{"compound": "K4Na2SbBi", "space_group": "P-6m2, #187", "method": "HSE06", "calculated energy band gap [eV]": 0.6}